Q: What does RPBE + a wind-force scattering model give for the jump of one solute Fe atom into a neighboring W vacancy in W [Im-3m] (2.74 Å jump with fractional vector 0.5, 0.5, 0.5) (remark: the same calculation in r2SCAN missed its lab check; its sign is often wrong in transition metals)?
A: The K (= Z*_w·ρ, j ∥ jump direction, negative along the electron flow) is -77 uOhm cm.

Q: What does rev-vdW-DF2 give for the reaction AlCpCl* → AlCl* + (Cp)* on Al-terminated Al3Ta(110)?
A: The length of the breaking Al-C bond in the transition state is 2.59 Å, the ν_imag of the transition state (magnitude, slab frozen) is 88 cm^-1, the net Bader charge on the adsorbate in the activated complex is -0.64 e and the ZPE difference between transition state and initial state is -0.03 eV.

Q: What does r2SCAN+rVV10 give for Sr-substituted Pbca ZrO2 (antipolar orthorhombic), Sr/(all cations) = 3.12%, compensating O vacancy site fraction = 1.56% (clamped to the polar phase's (111) plane at +1% biaxial strain, in its own lowest orientation, one quasi-random Zr31SrO63 cell)?
A: The effective coordination number of Sr is 6.5, the average bond distance of Sr to its bonded neighbors is 2.475 Å, the effective coordination number of Zr is 6.7, the average bond distance of Zr to its bonded neighbors is 2.152 Å, the effective coordination number of O is 3.4 and the average bond distance of O to its bonded neighbors is 2.153 Å.

Q: What does rev-vdW-DF2 give for the band of the bend of OH bonded to Si (3 modes per cell) at the reacting site before the step O-HfCl3* + N2H4 → O-HfCl2(NHNH2)* + HCl (earlier: HfCl4 binds at O-H and loses Cl as HCl) on hydroxylated α-cristobalite SiO2(101) (single silanols, 4.9 OH/nm²) (1.6 nm² cell) (remark: such values missed their lab check in r2SCAN+rVV10)?
A: The intensity-weighted ⟨ν̃_harm⟩ is 870 cm^-1.

Task: estimate the r2SCAN+rVV10 result for Ag substituting for Pt in free-standing monolayer 1T-PtS2 (remark: such values missed their lab check).
Answer: donor level (+1/0) above E_v 0.16 eV, donor level (+1/0) below E_c 1.90 eV, defect level ε(+1/0) with respect to the vacuum level -6.52 eV, acceptor level (0/-1) above E_v 1.38 eV, acceptor level (0/-1) below E_c 0.68 eV and defect level ε(0/-1) with respect to the vacuum level -5.30 eV

Q: What does transition-state theory on r2SCAN+rVV10 give for a single Cu adatom at a B step (with a triangular microfacet), with Ge in every second site of its edge, of Cu(111) (remark: this method missed its lab check on barriers; the added element's arrangement is assumed; only a scale, as the barrier is under 3 kT)?
A: The rate constant k(250 °C) per path for terrace hops is 2.1e+11 s⁻¹ and the rate constant k(400 °C) per path for terrace hops is 3.5e+11 s⁻¹.

Q: What does r2SCAN+rVV10//rev-vdW-DF2 give for the bond scission of adsorbed CH3C(O)CHCHCHC that gives CH3C(O)CHCCHC* and H* on ruthenium (0001) (remark: not checked against measurements)?
A: The reaction energy E_rxn, non-interacting separate adsorbates is -0.30 eV.

Q: What does DFT-LDA give for wurtzite AlN co-doped with Mg (16.7% of cation sites) and Hf (16.7% of cation sites) ((0001) film at +1% biaxial strain, one quasi-random Al32Mg8Hf8N48 cell) (remark: the same calculation in r2SCAN+rVV10 missed its lab check)?
A: The kt2 (electromechanical coupling) is 28.5 %.

Q: What does DFT-LDA give for Mg-doped polar orthorhombic HfO2 (Pca2₁) with Mg on 3.12% of cation sites and charge-compensating vacancies on 1.56% of O sites ((001) film at 0% biaxial strain, one quasi-random Hf31MgO63 cell, uniform polarization reversal with the polar and spacer layers swapping roles) (remark: not checked against measurements)?
A: The barrier height for polarization switching is 58.5 meV per formula unit, the energy of the polarization-reversed state with respect to the starting state, for a fixed dopant arrangement is 20.2 meV per formula unit and the P_s along c (ΔP/2) is 53.7 μC cm⁻².

Q: What does RPBE//rev-vdW-DF2 give for CH2CHCH2 adsorbed on Co/Si-terminated CoSi(100) precovered with 8.5 SiCl per nm² (1.17 nm² cell) (remark: the same calculation in rev-vdW-DF2 missed its lab check on clean surfaces; the program warned about an electronic state; an adsorbed state may be short-lived; the search may have missed a lower arrangement of the layer; it binds differently on the clean surface)?
A: The adsorption energy difference from the bare surface (positive if weaker) is 1.72 eV.

Task: estimate the r²SCAN result for diffusion of the Ru self-interstitial in bulk RuAl (remark: this method missed its lab check).
Answer: energy barrier for migration 0.07 eV

Task: estimate the r²SCAN result for non-polar orthorhombic (Pbcn) HfO2 with La on 6.25% of the cation sites, Sc on 6.25% of the cation sites and compensating vacancies on 3.12% of the O sites (stress-free, one quasi-random Hf28La2Sc2O62 cell) (remark: not checked against measurements).
Answer: calculated VBM–CBM gap (counting any defect levels) 4.03 eV

Q: What does HSE give for Mo on B's site in free-standing monolayer h-BN (remark: such sites, shapes and spins missed their lab check)?
A: The net magnetic moment from spin at q = +1 is 2 μB, the nearest-neighbor Mo–N distance in charge state +1 is 1.86 Å, the Bader partial charge on the Mo atom, cell charge +1 is 1.79 e, the net magnetic moment from spin at q = 0 is 3 μB, the nearest-neighbor Mo–N distance in charge state 0 is 1.94 Å and the Bader partial charge on the Mo atom, cell charge 0 is 1.49 e.

Q: What does r²SCAN give for an O atom (bonded to 3 In and 1 Zn; 3.81 Å from the defect) at an O vacancy (charge 0; the missing O was bonded to 1 In, 1 Ga and 1 Zn; nearest metals Ga at 1.6 Å, Zn at 1.7 Å, In at 2.3 Å, In at 3.0 Å and Zn at 3.1 Å) in a-In–Ga–Zn–O with cation ratio In:Ga:Zn = 4:2:3 (remark: not checked against measurements; a learned potential made the glass; with the core hole its sign may differ)?
A: The initial-state O 1s core-level binding energy shift relative to the O average in the defect-free film is -0.24 eV and the initial-state ΔBE(O 1s) vs. the same atom without the defect is 0.09 eV.

Task: estimate the PBEsol on rescaled r2SCAN geometries result for one fluorine atom introduced into the amorphous TiN structure (in one cell, at the highest saddle of the easiest endless path, with nearby atoms Ti 2.03, Ti 2.03, Ti 2.09, N 2.23 Å away, without zero-point energy) (remark: not checked against measurements; for H in metallic glasses such barriers are mostly above the measured ones; a learned potential made the glass).
Answer: activation energy for permeation per atom relative to F2 gas -1.53 eV and energy barrier to diffusion E_diff 2.24 eV

Q: What does HSE06-D3//r2SCAN+rVV10 give for C2H6 adsorbed on amorphous Si3N4 with 4.3 NH2 and 4.3 NH per nm² (coverage 0.86 per nm², intact) (remark: not checked against measurements; one small patch, and a learned potential made the glass; the surface is metastable, as it has a lower form)?
A: The adsorption energy (negative if bound) is -0.35 eV.

Q: What does LAK on r2SCAN geometries give for an In atom (neighbours O at 2.09, 2.15, 2.18, 2.25 and 2.28 Å; nearest metal Zn at 2.80 Å; 2.13 Å from the defect) at an O vacancy (charge +1; the missing O was bonded to 1 In, 1 Ga and 2 Zn; nearest metals Ga at 1.9 Å, Zn at 1.9 Å, In at 2.1 Å, Zn at 2.4 Å and In at 3.3 Å) in a-In–Ga–Zn–O with cation ratio In:Ga:Zn = 1:1:2 (remark: a learned potential made the glass; it may ionize in a larger cell; this form is never the stable one in HSE06)?
A: The s-projected atomic spin population (PAW sphere) is 0.004 electrons, the atomic p spin population (PAW sphere) is 0.010 electrons and the d-orbital spin population in the atom's PAW sphere is 0.007 electrons.

Q: What does r²SCAN give for a Ga atom (bonded to 4 O; 2.75 Å from the defect) at interstitial H (charge +1; as a hydroxyl; nearest metals Zn at 2.3 Å, Zn at 2.5 Å, Zn at 2.5 Å, In at 2.6 Å and Ga at 2.7 Å) in a-In–Ga–Zn–O with cation ratio In:Ga:Zn = 1:1:4 (remark: such values missed their lab check; a learned potential made the glass)?
A: The nuclear quadrupole coupling constant C_Q of ⁷¹Ga is -15.0 MHz and the electric-field-gradient (EFG) asymmetry η is 0.36.

Q: What does RPBE//rev-vdW-DF2 give for Ti(HI)NI3* dissociation into TiNI3* and HI* on the N/Ti-terminated TiN(100) surface (remark: this method puts whole depositions too far uphill)?
A: The reaction energy E_rxn, non-interacting separate adsorbates is -0.03 eV.

Q: What does HSE06 (partly with r2SCAN force constants) + T-matrix and Boltzmann transport give for K on Al's site in alpha-Al2O3 [R-3c] (charge -2, K relaxed off the site, no free-carrier scattering, averaged over directions) (remark: the same calculation in r2SCAN missed its lab check on dopants that give free carriers; the defect's scattering is probably a little low)?
A: The phonon thermal conductivity at 300 K and a defect density of 1 × 10¹⁷ cm⁻³ is 37.3 W/(m K), the phononic thermal conductivity at 300 K with 1 × 10¹⁸ defects per cubic centimeter is 37.2 W/(m K), the lattice heat conductivity for 1 × 10¹⁹ defects per cubic centimeter at 300 K is 35.8 W/(m K), the lattice thermal conductivity at 300 K for a defect concentration of 1 × 10²⁰ cm⁻³ is 28.2 W/(m K) and the phonon thermal conductivity at 300 K and a defect density of 1 × 10²¹ cm⁻³ is 14.8 W/(m K).

Q: What does rev-vdW-DF2 give for the sublimation Ta2(NEt2)4Cl6(s) → Ta2(NEt2)4Cl6(g) (molecular crystal, space group P-1, 2 formula units per primitive cell) (remark: this method missed its lab check on differences between like compounds; this functional's sublimation energies depend on the pseudopotentials)?
A: The E_sub (no ZPE or thermal corrections) is 181.5 kJ/mol, the subl. enthalpy (298 K, ΔE_static − 2RT approximation) is 176.5 kJ/mol, the static sublimation energy without molecular relaxation is 193.6 kJ/mol and the negative of the monomer deformation energy in the crystal (−E_def) is -12.1 kJ/mol.

Q: What does LDA on rescaled PBEsol geometries give for the [0-11] step (for a miscut toward (100)) on the (211) surface of molybdenum [Im-3m] (unreconstructed, one layer high, from the vicinal (12 5 5) surface with terraces 15.3 Å wide) (remark: the same calculation in r2SCAN+rVV10 missed its lab check; depends on the convention for the terraces' area, here their perpendicular projection)?
A: The E_step per period along the step is 476 meV and the ledge energy per unit length is 108.0 meV/Å.

Task: estimate the LAK result for PdSn3 [Cmce] (r2SCAN structure, axes b < c < a).
Answer: specific Sharvin conductance, (111) plane 0.379 ×10¹⁵ S/m²

Task: estimate the LAK result for N_O in the Pt(111)/a-ZrO2/Pt(111) stack (1.0 Å from the electrode's outer plane at interface 1, at a site bonded to 1 Pt + 3 Zr, 9.9×10¹³ per cm²) (remark: one site in one model; the defect moves or rebonds away from this site; includes a wider rearrangement of the stack; run without spin; not checked against measurements).
Answer: defect formation energy at the electrode Fermi level, referenced to N2 and O2 molecules 2.75 eV

Task: estimate the rev-vdW-DF2 result for the nickel (111) surface with adsorbed CH3C (0.85 nm² cell) (remark: not checked against measurements).
Answer: average formation energy per adsorbate at a coverage of 9.4 nm⁻², relative to gas-phase CH4 and H2 1.56 eV and average formation energy per adsorbate at a coverage of 10.6 nm⁻², relative to gas-phase CH4 and H2 1.86 eV

Task: estimate the DFT-LDA result for Al-doped polar orthorhombic HfO2 (Pca2₁) with Al on 6.25% of cation sites and charge-compensating vacancies on 1.56% of O sites (clamped to the polar phase's (111) plane at +1% biaxial strain, in its own lowest orientation, one quasi-random Hf30Al2O63 cell) (remark: not checked against measurements).
Answer: energy relative to the polar orthorhombic Pca2_1 film 0.0 meV per formula unit

Q: What does HSE06 on r2SCAN+rVV10 geometries give for Al-substituted Pbca Hf0.5Zr0.5O2 (antipolar orthorhombic), Al/(all cations) = 6.25%, compensating O vacancy site fraction = 1.56% (clamped to the polar phase's (111) plane at -2% biaxial strain, in its own lowest orientation, one quasi-random Hf15Zr15Al2O63 cell) (remark: not checked against measurements; the polar phase is strongly distorted)?
A: The highest occupied state relative to that of the polar Pca2_1 film (anion alignment) is 0.14 eV and the CBO with respect to the polar Pca21 film, aligned at the anions is -0.08 eV.

Task: estimate the r2SCAN+rVV10 result for the band of the antisymmetric C-H stretch of CH3 bonded to N (the higher in wavenumber of 2 such; 3 modes per cell) at the reacting site after the step O-H* + Hf(NMe2)4 → O-Hf(NMe2)3* + HNMe2 on OH/H-terminated Ge(100)-(2×1) (one of each per dimer, all OH on the same side of the dimer row) (1.3 nm² cell) (remark: the product may have lower forms).
Answer: intensity-weighted ⟨ν̃_harm⟩ 3076 cm^-1, anharmonicity-corrected wavenumber (Morse model) 2942 cm^-1 and ω_harm (D in place of H) 2276 cm^-1

Task: estimate the B2GP-PLYP-D3(BJ)//ωB97X-D3(BJ) result for gaseous Li(OAc) (name: (acetato)lithium) (remark: not checked against measurements; more diffuse functions might bind the anion more).
Answer: electron affinity E(optimized neutral) − E(optimized anion) 0.14 eV and anion vertical detachment energy 0.16 eV

Q: What does B2GP-PLYP-D3(BJ)//ωB97X-D3(BJ) give for the gas-phase DEA reaction CCl2I + e⁻ → CCl2⁻ + I (remark: not checked against measurements)?
A: The thermodynamic threshold energy at 0 K is 0.08 eV.

Task: estimate the HSE06-D3(BJ)//r2SCAN+rVV10 result for the reaction Ga(tfac)3* + 3 H* (on O) → Ga vacancy holding 3 H + Ga(tfac)3(g) (tfac = trifluoroacetylacetonate) at a top Ga atom (originally bonded to 3 O) on clean β-Ga2O3(010) surface (1.37 nm² cell) (remark: not checked against measurements; a state may be metastable; crowded by its periodic images; the surface is metastable, as it has a lower form).
Answer: energy to desorb the etch product 4.04 eV

Q: What does r²SCAN give for an O atom (bonded to 1 Ga and 2 Zn at 1.81 to 1.99 Å) in Ga-Zn-O in the amorphous phase (Ga:Zn at. ratio 1:1) (defect-free, quenched sample 2) (remark: such values missed their lab check; a learned potential made the glass)?
A: The C_Q(¹⁷O) is 4.82 MHz and the electric-field-gradient (EFG) asymmetry η is 0.80.